Simulation summary

We ran r2SCAN meta-GGA on VSbO5 (space group C2/c) (at 600 K) and found that its a-axis lattice thermal conductivity of a single 100 nm grain is 2.2 W m⁻¹ K⁻¹, its b-axis κph within one 100 nm crystallite is 1.7 W m⁻¹ K⁻¹ and its κL along c in a single 100 nm grain is 2.5 W m⁻¹ K⁻¹.

We ran r2SCAN+U on cobalt(II) metaphosphate (space group No. 15) (at 300 K) and found that its a-axis lattice thermal conductivity of a single 100 nm grain is 1.6 W m⁻¹ K⁻¹, its b-axis κph within one 100 nm crystallite is 2.0 W m⁻¹ K⁻¹ and its κL along c in a single 100 nm grain is 1.8 W m⁻¹ K⁻¹.